Computed values

Crystal & Space group & System & Functional & Remark & CBM depth below vacuum [eV] & observed \\
\hline
rhombohedral ZnHgSeTe(11-20) surface & R3m & 4.3 Å film & PBEsol+D3 & - & 3.49 & - \\
monoclinic MgSn2O3(010) surface & P21/m & 8.0 Å film & PBE0@PBE & - & 2.50 & - \\
LiMgH3 & R3c & (11-20) surface, 9.9 Å film & GGA-PBE & - & 2.36 & - \\
Ge2S3Se & - & sheet & PBE+D3 & doubtful & 5.82 & - \\
alpha-Ga2O3(10-11) surface & - & 6.2 Å film & HSE06@PBE & - & 4.70 & Ga2O3 (C2/m): electron affinity = 4 eV (approximate) \\
HfO2 & P-3m1 & sheet, 1 layer & PBE+D3(BJ) & - & 3.00 & HfO2 (phase not stated): electron affinity = 2.5 eV \\
beta-Sn3N4(0001) surface & - & 6.9 Å film & HSE & - & 4.94 & - \\
ε-GaTe & - & free-standing 2D crystal, 1 layer & r2SCAN+rVV10 & - & 3.77 & - \\
rhombohedral InGaSe2 & R3m & free-standing 2D crystal, 2 layers & PBEsol+D3 & doubtful & 4.17 & - \\
orthorhombic GaAl4P5(100) surface & Imm2 & 3.9 Å film & revPBE+D3(BJ) & - & 3.64 & - \\
WMoS2Se2 & Cm & sheet, 1 layer & PBE+D3(BJ) & doubtful & 3.48 & - \\
wurtzite BeO & P63mc & (11-20) surface, 13.5 Å film & PBE0@PBE & - & 0.68 & BeO (P63mc): electron affinity = 1.5 eV \\